Compound	Space group	Theory	Isotropic shear modulus μ (Hill approximation) [GPa]	Young's modulus (Voigt–Reuss–Hill average) [GPa]	Single-crystal elastic constant C11 [GPa]	Single-crystal elastic constant C12 [GPa]	Single-crystal elastic constant C13 [GPa]	Single-crystal elastic constant C33 [GPa]
Ag2CuVTe4	P-42m	HISS	10.14	26.08	36.93	11.18	11.44	40.87
Ca2VI6	P-31m, trigonal	rVV10	8.42	21.76	37.70	11.14	9.58	24.74